When Na3TlF7 (space group Cm) is calculated with DFT (r2SCAN), the distance between the nearest thallium and fluorine atoms is 2.14 Å and the distance between the nearest sodium and fluorine atoms is 2.24 Å. When Ti2Nb3Mo2 (space group C2/m) is calculated with DFT (r2SCAN), the distance between the nearest niobium and molybdenum atoms is 2.68 Å and the distance between the nearest titanium and molybdenum atoms is 2.71 Å. We ran DFT (r2SCAN) on Mg5Ag (space group Cm) and found that its distance between the nearest magnesium and silver atoms is 2.91 Å and its Mg–Mg nearest-neighbor distance is 2.98 Å. We ran DFT (r2SCAN) on Au4Ga2Bi3 (space group C2/m) and found that its distance between the nearest gold and gallium atoms is 2.53 Å and its distance between the nearest gold and bismuth atoms is 2.84 Å. We ran DFT (r2SCAN) on KTaV2O8 (space group Pnma) and found that its distance between the nearest vanadium and oxygen atoms is 1.60 Å, its distance between the nearest tantalum and oxygen atoms is 1.96 Å and its distance between the nearest potassium and oxygen atoms is 2.66 Å. When Ca3HgF8 (space group Pm-3m) is calculated with DFT (r2SCAN), the distance between the nearest calcium and fluorine atoms is 2.36 Å and the distance between the nearest mercury and fluorine atoms is 2.40 Å. When Pt6AlGe (space group P4/mmm) is calculated with DFT (r2SCAN), the distance between the nearest platinum and aluminum atoms is 2.74 Å, the Pt–Pt nearest-neighbor distance is 2.74 Å and the distance between the nearest platinum and germanium atoms is 2.76 Å. We ran DFT (r2SCAN) on Rh2GeAs (space group P21/m) and found that its distance between the nearest rhodium and arsenic atoms is 2.43 Å and its distance between the nearest rhodium and germanium atoms is 2.45 Å. We ran DFT (r2SCAN) on NaBa3OsO6 (space group R-3c) and found that its distance between the nearest osmium and oxygen atoms is 1.99 Å, its distance between the nearest sodium and oxygen atoms is 2.42 Å and its distance between the nearest barium and oxygen atoms is 2.70 Å. We ran DFT (r2SCAN) on Li2ZrWN4 (space group Pmn21) and found that its distance between the nearest tungsten and nitrogen atoms is 1.86 Å, its distance between the nearest lithium and nitrogen atoms is 2.07 Å and its distance between the nearest zirconium and nitrogen atoms is 2.08 Å. We ran r2SCAN+rVV10 on AlI2Cl (space group Cm) and found that its distance between the nearest aluminum and chlorine atoms is 2.10 Å and its distance between the nearest aluminum and iodine atoms is 2.47 Å. We ran r2SCAN+U+rVV10 on Na2MnI5 (space group Cm) and found that its distance between the nearest manganese and iodine atoms is 2.74 Å and its distance between the nearest sodium and iodine atoms is 3.07 Å. We ran DFT (r2SCAN) on SrGa2(SeO3)4 (space group P-1) and found that its distance between the nearest selenium and oxygen atoms is 1.69 Å, its distance between the nearest gallium and oxygen atoms is 1.93 Å and its distance between the nearest strontium and oxygen atoms is 2.57 Å. When Cu4MnS4 (space group I-42m) is calculated with DFT (r2SCAN), the distance between the nearest copper and sulfur atoms is 2.29 Å and the distance between the nearest manganese and sulfur atoms is 2.30 Å. We ran DFT (r2SCAN) on ordered Ba0.8Sr0.2HfO3 (space group R-3m) and found that its distance between the nearest hafnium and oxygen atoms is 2.08 Å, its distance between the nearest strontium and oxygen atoms is 2.91 Å and its distance between the nearest barium and oxygen atoms is 2.93 Å. When LuB12 (space group Fm-3m) is calculated with DFT (r2SCAN), the B–B nearest-neighbor distance is 1.70 Å and the distance between the nearest lutetium and boron atoms is 2.77 Å.